At the DFT-r2SCAN level, cubic Sr₃Nb₄O₁₂ (Im3̄, cubic) shows a N_4d(EF) of Sr in states/(eV·Sr atom) of 0.023, a N_4d(EF) of Nb in states/(eV·Nb atom) of 0.79 and a N_2p(EF) of O in states/(eV·O atom) of 0.034.
According to DFT-r2SCAN, orthorhombic Ta₁₄NbRh (Cmmm, orthorhombic) has a N_5d(EF) of Ta in states/(eV·Ta atom) of 0.89, a N_4d(EF) of Nb in states/(eV·Nb atom) of 0.97 and a N_4d(EF) of Rh in states/(eV·Rh atom) of 0.37.
According to DFT-r2SCAN, hexagonal Sr₃AuAl₃Ge₂ (P6̄2m, hexagonal) has a N_4d(EF) of Sr in states/(eV·Sr atom) of 0.10, a N_5d(EF) of Au in states/(eV·Au atom) of 0.075, a N_3p(EF) of Al in states/(eV·Al atom) of 0.14, a N_4s(EF) of Ge in states/(eV·Ge atom) of 0.037 and a N_4p(EF) of Ge in states/(eV·Ge atom) of 0.17.
According to DFT-r2SCAN, La3HfN4 (Cmmm) has a N_5d(EF) of La in states/(eV·La atom) of 0.31, a N_4f(EF) of La in states/(eV·La atom) of 0.049, a N_5d(EF) of Hf in states/(eV·Hf atom) of 0.17 and a N_2p(EF) of N in states/(eV·N atom) of 0.064.
At the DFT-r2SCAN level, tetragonal Pd₅AuSb (P4/mmm, tetragonal) shows a N_4d(EF) of Pd in states/(eV·Pd atom) of 0.33, a N_5d(EF) of Au in states/(eV·Au atom) of 0.25, a N_5s(EF) of Sb in states/(eV·Sb atom) of 0.087 and a N_5p(EF) of Sb in states/(eV·Sb atom) of 0.48.
At the DFT-r2SCAN level, HfZrGeC (P-6m2) shows a N_5d(EF) of Hf in states/(eV·Hf atom) of 0.41, a N_4d(EF) of Zr in states/(eV·Zr atom) of 0.62, a N_4s(EF) of Ge in states/(eV·Ge atom) of 0.012, a N_4p(EF) of Ge in states/(eV·Ge atom) of 0.24 and a N_2p(EF) of C in states/(eV·C atom) of 0.047.
At the DFT-r2SCAN level, tetragonal LaMg₆Si₂ (P4/mmm, tetragonal) shows a N_5d(EF) of La in states/(eV·La atom) of 0.39, a N_4f(EF) of La in states/(eV·La atom) of 0.084 and a N_3p(EF) of Si in states/(eV·Si atom) of 0.20.
According to DFT-r2SCAN, Sr6Ge5N2 (Pmmn) has a N_4d(EF) of Sr in states/(eV·Sr atom) of 0.10, a N_4s(EF) of Ge in states/(eV·Ge atom) of 0.002, a N_4p(EF) of Ge in states/(eV·Ge atom) of 0.14 and a N_2p(EF) of N in states/(eV·N atom) of 0.052.
According to DFT-r2SCAN, hexagonal PrCuCd (P6̄2m, hexagonal) has a N_5d(EF) of Pr in states/(eV·Pr atom) of 1.51, a N_3d(EF) of Cu in states/(eV·Cu atom) of 0.098 and a N_4d(EF) of Cd in states/(eV·Cd atom) of 0.012.
According to DFT-r2SCAN, tetragonal Ti₃TaPd₂ (P4/mmm, tetragonal) has a N_3d(EF) of Ti in states/(eV·Ti atom) of 1.24, a N_5d(EF) of Ta in states/(eV·Ta atom) of 0.53 and a N_4d(EF) of Pd in states/(eV·Pd atom) of 0.26.
According to DFT-r2SCAN, MnFe14Si (Cmmm) has a N_3d(EF) of Mn in states/(eV·Mn atom) of 0.83, a N_3d(EF) of Fe in states/(eV·Fe atom) of 0.56 and a N_3p(EF) of Si in states/(eV·Si atom) of 0.19.
According to DFT-r2SCAN, tetragonal Rh₃PdPt₁₂ (P4/mmm, tetragonal) has a N_4d(EF) of Rh in states/(eV·Rh atom) of 1.65, a N_4d(EF) of Pd in states/(eV·Pd atom) of 0.91 and a N_5d(EF) of Pt in states/(eV·Pt atom) of 1.13.